Simulation summary

- Li$_{3}$Lu$_{2}$ScS$_{6}$ (P$\bar{3}$1m, trigonal): TASK CBM effective mass 0.73 m0
- Li$_{2}$SnO$_{3}$ (Cmc2$_{1}$, orthorhombic): WC CBM effective mass 0.44 m0
- TlCdSbCl$_{6}$ (P312, trigonal): r²SCAN CBM effective mass 1.20 m0
- Li$_{2}$NbSbO$_{6}$ (R$\bar{3}$, rhombohedral): GGA-PBEsol CBM effective mass 0.73 m0
- LiAg$_{3}$HfSe$_{4}$ (P$\bar{4}$3m, cubic): r²SCAN CBM effective mass 0.28 m0
- CuZn$_{2}$AlS$_{4}$ (I$\bar{4}$2m, tetragonal): r2SCAN+D3(BJ)-ATM CBM effective mass 0.22 m0
- Sr$_{2}$InO$_{3}$H (I4mm, tetragonal): r2SCAN+D3(BJ) CBM effective mass 0.51 m0
- Sr2LaNbO6 (C2/m): GAM (remark: doubtful) CBM effective mass 1.28 m0